First-principles data

Crystal & Space group & Case & Method & Remark & Result \\
\hline
Cu vacancy on Al/Cu-terminated D513 Cu2Al3(10-10) & - & bulk-terminated, minimum-surface-energy termination & PBEsol + transition-state theory with r2SCAN vibrations & the same calculation in r2SCAN missed its lab check on pure metals' adatoms; its lowest form is Cu vacancy plus Al on Cu's site plus Cu on Al's site; this ideal face wouldn't be stable in equilibrium & log10 of the defect diffusion coefficient in cm²/s at 300 °C perpendicular to [010] -11.4 \\
single W dopant replacing a host atom 4.4 Å under the Mo(110) surface & - & - & BEEF-vdW on rescaled rev-vdW-DF2 geometries & the same calculation in rev-vdW-DF2 missed its lab check on pure metals & substitutional energy of W at the Mo site (μ_W and μ_Mo from the pure solids) 0.00 eV \\
Au on W's site in amorphous W2C & - & mean over sites & DFT-r2SCAN & not checked against measurements; a learned potential made the glass; only 1 site gave a value; sites were chosen for an easy hop of the host's atom & attractive interaction energy with a neighbouring W vacancy (negative if repulsive) -0.78 eV; ΔE$_{a}$ vs W self-diffusion, vacancy hop (barrier difference − binding) 0.85 eV \\
one Sr atom on free-standing pristine monolayer 1H-NbS2 & - & where it lands & rev-vdW-DF2 & the same calculation in r2SCAN+rVV10 missed its lab check & magnitude of z relative to the sheet midplane 3.40 Å \\
adsorbed Ru monomer on TiN(111) with a full NH overlayer that continues the N sublattice & - & - & rev-vdW-DF2 & the same calculation in r2SCAN+rVV10 missed its lab check on metal adatoms; the adatom is metastable, as it's lower once it enters or rearranges the surface; it has partly or wholly broken a bond of the surface; an idealized termination & adsorption energy relative to the free atom (negative = bound) -4.271 eV \\
substrate-free Hf$_{0.5}$Zr$_{0.5}$O$_{2}$ film 5 cation layers thick, cut parallel to the (111) plane of the monoclinic P21/c crystal & - & alternately stacked Hf and Zr planes, 2 F replacing one O at a coverage of 4 substitution(s) per 49 Å² cell on each face & r2SCAN on r2SCAN+rVV10 geometries & not checked against measurements & surface energy (mean of both faces, relative to the crystal and free HF and H2O at 0 K) -0.90 J/m²; relative energy ΔE with the bulk m-phase (P21/c) and isolated HF and H$_{2}$O at 0 K as reference states -276.0 meV per cation; reaction energy relative to the bare film per O replaced by 2 F, consuming HF and releasing H$_{2}$O (negative if favorable) -1.768 eV; absolute vacuum-level difference between the two surfaces 0.20 eV \\
dried amorphous SiO2, with strained, exposed Si and 1.4 free OH per nm² & - & reaction Ru(tmm)(CO)3 → Ru(tmm)(CO)2* + CO (Ru(tmm)(CO)3 = tricarbonyl(trimethylenemethane)ruthenium), 1.45 nm² cell & optB88-vdW//r2SCAN+rVV10 & r2SCAN+rVV10 missed its lab check on barriers; a lower path may exist; one patch of a glass that a learned potential made; the slab has a lower form & E$_{a}$ from the adsorbed state 1.87 eV; ΔE‡ relative to the separated reactants 0.98 eV \\
gaseous RuCl3Br⁺ & - & cation of: bromotrichlororuthenium & ωB97M-V//ωB97X-D3(BJ) & - & multiplicity of the electronic ground state 2 \\
a free-standing (10-10) film of 6 cation layers cut from α (corundum, R-3c) Al2O3 & - & indexed on a 4.8 × 4.8 × 13.0 Å cell, bare & r2SCAN+rVV10 & not checked against measurements & average Bader charge on the cations of cation plane 1, counting inwards from the surface (mean of the two sides) 2.48 e; average Bader charge on the cations of cation plane 2, counting inwards from the surface (mean of the two sides) 2.51 e; average Bader charge on the cations of cation plane 3, counting inwards from the surface (mean of the two sides) 2.51 e \\
gas-phase reaction InMe(OH)2 → InMe(OH) + OH & - & - & ωB97M-V//PBE0-D3(BJ) & not checked against measurements & reaction enthalpy for bond cleavage at 298 K 367.7 kJ mol⁻¹; Gibbs free energy change of the reaction at 298 K and 1 bar 322 kJ mol⁻¹; Gibbs free energy change of the reaction at 500 K and 1 bar 290 kJ mol⁻¹; Gibbs free energy change of the reaction at 700 K and 1 bar 259 kJ mol⁻¹ \\
SiClOH(ads) → SiOH(ads) + Cl(ads) on Si-terminated Mo$_{3}$Si(110) & - & - & harmonic transition-state theory on RPBE//rev-vdW-DF2 & - & log10(k$_{f}$/s⁻¹) at 200 °C 9.1; log10(k$_{f}$/s⁻¹) at 300 °C 9.9; log10(k$_{f}$/s⁻¹) at 400 °C 10.4; base-10 logarithm of the per-site reverse rate constant in s⁻¹ at 300 °C and unit coverages 9.8 \\
clean C54 TiSi$_{2}$(001) surface & - & surface Ti atom (bonded to 8 Si, and to C of the adsorbate; level with the adsorbate-free surface's top heavy atom; one of 2 alike) beside intact adsorbed C2H4, coverage = 0.64/nm2 & PBEsol ΔSCF on r2SCAN+rVV10 geometries & its lab check passed, but had no case like this; the thin slab distorts; the surface is metastable, as it has a lower form; its calibration, in a metal, may not carry over & Ti 2p3/2 binding energy (referenced to the Fermi level, calibrated to one measured line) 453.72 eV \\
aqueous conversion of [MnCl3(H2O)2]⁻ (trigonal bipyramidal, sextet) to [MnCl3(H2O)3]⁻ (octahedral, sextet) & - & water gained or lost referenced to the liquid & PBE0-D3(BJ)/SMD//B3LYP-D4 with no outer waters & not checked against measurements & ΔG⦵ at 25 °C 18.0 kJ mol⁻¹ \\
the aqueous equilibrium [Ce(HO2)(H2O)6]²⁺ + HO2⁻ ⇌ [Ce(HO2)2(H2O)5]⁺ + H2O & - & ligand, in any protonation state: peroxide & r2SCAN-D4/SMD//B3LYP-D4 with 12 explicit outer waters & the same calculation in ωB97M-V/SMD missed its lab check; the method's mean absolute error on like measurements is 1.9 log units; Ce's f orbital was held fixed, which can move it by several kJ/mol & binding constant expressed as log10 K at 25 °C 4.6 \\
gas-phase reaction AsH2(tBu) + NH3 → AsH(tBu)(NH2) + H2 & - & - & transition-state theory on r2SCAN-D4//PBE0-D3(BJ) & not checked against measurements; the barrier from the reactants' complex may be much higher & log10 of the pseudo-first-order rate constant in s⁻¹ at 100 Pa of co-reactant and 200 °C -21.6; log10 of the pseudo-first-order rate constant in s⁻¹ at 100 Pa of co-reactant and 300 °C -17.5; log10 of the pseudo-first-order rate constant in s⁻¹ at 100 Pa of co-reactant and 400 °C -14.5 \\
wurtzite Al$_{0.75}$Sc$_{0.25}$N doped with 16.7% La on the cation sites & - & (0001)-oriented film at -2% biaxial strain, single Al$_{28}$Sc$_{12}$La$_{8}$N$_{48}$ special quasirandom structure, lowest unconstrained polarization-switching path found for 48 formula units & DFT-r2SCAN & not checked against measurements; the path passes a structure below both polar states & ΔE$_{sw}$ (switching barrier) 20.6 meV per formula unit \\
cubic BAs & F-43m & Sn on B's site, charge +1, no free-carrier scattering, 1e20 defects/cm³ & HSE06 (partly with r2SCAN force constants) + T-matrix and Boltzmann transport & the same calculation in r2SCAN missed its lab check on dopants that give free carriers; from a small supercell, whose images affect the defect strongly & mean phonon scattering rate at 1.5 THz due solely to defect-induced IFC changes 0.14 ns⁻¹; mean phonon scattering rate at 2 THz due solely to defect-induced IFC changes 0.50 ns⁻¹; mean phonon scattering rate at 3 THz due solely to defect-induced IFC changes 4.2 ns⁻¹; mean phonon scattering rate at 4 THz due solely to defect-induced IFC changes 61 ns⁻¹; mean phonon scattering rate at 6 THz due solely to defect-induced IFC changes 62 ns⁻¹; mean phonon scattering rate at 8 THz due solely to defect-induced IFC changes 31 ns⁻¹ \\
the gas-phase dissociation CuClBr⁻ → CuBr + Cl⁻ & - & - & ωB97M-V//ωB97X-D3(BJ) & not checked against measurements; the double hybrid and the other functionals disagree & fragmentation energy at 0 K 3.13 eV \\
indium zinc oxide (amorphous, 2 In per 1 Zn) & - & O atom (bonded to 3 In; 3.55 Å from the defect) at an O vacancy holding one H (charge +1; as H on metal; the missing O was bonded to 3 In; nearest metals In at 1.8 Å, In at 2.1 Å, In at 3.5 Å, In at 3.6 Å and In at 3.6 Å) & HSE06 on r2SCAN geometries & such values missed their lab check; a learned potential made the glass; includes a lasting rearrangement of the glass; the sign means little, as η is near 1 & oxygen-17 quadrupolar coupling C_Q -4.97 MHz \\
the reaction CCHCHCO* → CCHCHC* + O* on Ni(111) & - & - & RPBE//rev-vdW-DF2 & not checked against measurements & reaction energy for separately adsorbed reactants and products -0.02 eV \\
product complex (PC) for ZrF$_{4}$ + HI → ZrF$_{3}$I + HF (protolysis, gas phase) & - & total electron spin 0 & ωB97M-V//ωB97X-D3(BJ) & not checked against measurements & enthalpy relative to the separated reactants at 298 K 3.9 kJ mol⁻¹ \\
interstitial H in amorphous In-Ga-Zn-O with an In:Ga:Zn atomic ratio of 2:3:1 & - & mean over 5 sites with 3 In around the hydroxyl's O & DFT-HSE06 & a learned potential made the glass; not checked against measurements & minimum one-hop energy barrier, proton to another O atom, q = +1 0.61 eV \\
EtCp adsorbed on Ru(10-11) & - & - & rev-vdW-DF2 & this method missed its lab check & formation energy relative to CH$_{4}$(g) and H$_{2}$(g) 4.25 eV \\
cristobalite-like GeSe$_{2}$ & I-42d & silicon replacing selenium (SiSe), using elemental reference phases for the atomic chemical potentials & DFT-HSE06 & not checked against measurements & formation energy (E$_{F}$ = E$_{g}$/2) 2.34 eV; energetically most favorable charge state, Fermi level halfway between VBM and CBM 0.00 e; E$_{f}$(q = +2, E$_{F}$ = E$_{VBM}$) 1.14 eV; E$_{f}$(q = 0, E$_{F}$ = E$_{VBM}$) 2.34 eV; E$_{f}$(q = -2, E$_{F}$ = E$_{VBM}$) 5.44 eV \\
otherwise H-covered Si(110) & - & loss peak (mostly the Si-H stretch of SiH bonded to three Si; the lower in wavenumber of 2 such) in the infrared difference spectrum (after less before, reacting groups only, field normal to the surface, 20 cm-1 line width) of the step SiHCl3(g) → SiHCl2* + Cl* (at two bonded surface atoms (bare Si and bare Si)), 1.3 nm² cell & r2SCAN+rVV10 & the product may have lower forms & harm. freq. 2135 1/cm \\
bare CoSi2(111), ending in a Si-Co-Si trilayer & - & I atom (bonded to Si) of intact adsorbed SiH2I2, coverage 0.91 per nm² & RPBE ΔSCF on r2SCAN+rVV10 geometries & its lab check passed, but had no case like this; at best metastable, as a reacted form is lower & I 3d5/2 binding energy (referenced to the Fermi level, calibrated to one measured line) 620.37 eV \\
polar orthorhombic (Pca21) ZrO2 with Sb on 18.8% of the cation sites and compensating vacancies on 4.69% of the O sites & - & stress-free, one quasi-random Zr26Sb6O61 cell, uniform polarization reversal with oxygen crossing the cation planes, through Pbcm & DFT (LDA) & not checked against measurements & ΔE$_{sw}$ (switching barrier) 140.5 meV per formula unit; end-point energy difference of the switching path (final minus initial) at fixed dopant arrangement 45.3 meV per formula unit; P$_{s}$ along c (ΔP/2) 72.2 μC cm⁻² \\
ion-pair dissociation of gaseous Fe(NO) into Fe⁺ and NO⁻ by electron impact & - & - & ωB97M-V//ωB97X-D3(BJ) & not checked against measurements; a ground state's spin is unsure; spin-contaminated & thermochemical threshold at 0 K 8.76 eV \\
isolated neutral Sn–Sn diatomic system & - & lowest state found, referenced to the free atoms & scalar-relativistic ωB97M-V & not checked against measurements & E$_{int}$ at R = 1.4 Å 48.47 eV; E$_{int}$ at R = 1.5 Å 31.45 eV; E$_{int}$ at R = 1.6 Å 20.30 eV; E$_{int}$ at R = 1.8 Å 7.913 eV; E$_{int}$ at R = 2 Å 2.359 eV; E$_{int}$ at R = 2.2 Å -0.396 eV \\
the reaction Ru(PF3)4* → Ru(PF3)3* + PF3* on Al-terminated RuAl(100) & - & - & r2SCAN+rVV10//rev-vdW-DF2 & the same calculation in rev-vdW-DF2 missed its lab check & reaction barrier measured from the adsorbed reactant 1.26 eV \\
the reaction Al(CH3)Cl* → Al(CH3)* + Cl* on Rh(111) & - & - & harmonic transition-state theory on RPBE//rev-vdW-DF2 & the saddle is mainly another motion than the bond's breaking & log10(k$_{f}$/s⁻¹) at 200 °C 10.3; log10(k$_{f}$/s⁻¹) at 300 °C 10.6; log10(k$_{f}$/s⁻¹) at 400 °C 10.9; base-10 logarithm of the per-site reverse rate constant in s⁻¹ at 300 °C and unit coverages 10.5 \\
BaCuSn$_{2}$ & Cmcm & after r2SCAN structural relaxation, unit cell with c < a < b & LAK + Boltzmann transport with a constant mean free path & not checked against measurements & transverse orbital magnetoresistance ratio averaged over three axes for field times mean free path of 100 T nm 3.6 %; transverse orbital magnetoresistance ratio averaged over three axes for field times mean free path of 1000 T nm 81 %; orbital Δρ/ρ (B ∥ I, three-axis average, Bℓ = 100 T nm) 1.6 %; orbital Δρ/ρ (B ∥ I, three-axis average, Bℓ = 1000 T nm) 20 % \\